BaLa2Si2O8 (R-3) by DFT-r2SCAN → volume per atom 13.5 Å3/atom
CaMgB4 (calcium magnesium boride) (P6/mmm, No. 191) by DFT-r2SCAN → volume per atom 10.8 Å3/atom
intermetallic HfZr2Pd (Cmcm, No. 63) by DFT-r2SCAN → volume per atom 20.9 Å3/atom
Zr2BeGeTe (Pmmn, No. 59) by r²SCAN+rVV10 → volume per atom 19.7 Å3/atom
PdO2 (Pnnm) by DFT-r2SCAN → volume per atom 10.4 Å3/atom
ZnGa2SnP4 (zinc gallium tin phosphide) (I-42m, No. 121) by HSE06+D3 → volume per atom 20.8 Å3/atom
Ca2SmTaO6 (calcium samarium tantalum oxide) (P2_1, No. 4) by DFT-r2SCAN → volume per atom 13.3 Å3/atom
CdB4N4 (P-6m2) by DFT-r2SCAN → volume per atom 11.7 Å3/atom
Ba4SrFeSb2O12 (R-3m) by r²SCAN+U → volume per atom 14.8 Å3/atom
Sr2HfO4 (strontium hafnium oxide) (Pbam, No. 55) by DFT-r2SCAN → volume per atom 14.8 Å3/atom
TlGaAl2As4 (thallium gallium aluminum arsenide) (I-4, No. 82) by r²SCAN+rVV10 → volume per atom 24.2 Å3/atom
Ta4CoSi (I422) by DFT-r2SCAN → volume per atom 15.7 Å3/atom
MgNi6As4 (magnesium nickel arsenide) (P-6m2, No. 187) by DFT-r2SCAN → volume per atom 13.3 Å3/atom
ScHfZrN3 (scandium hafnium zirconium nitride) (P3m1, No. 156) by DFT-r2SCAN → volume per atom 11.7 Å3/atom
BaHfSe3 (barium hafnium selenide) (P6_3/mmc, No. 194) by r²SCAN+U → volume per atom 28.8 Å3/atom
In2Ti9N8 (indium titanium nitride) (P-3m1, No. 164) by DFT-PBEsol → volume per atom 11.0 Å3/atom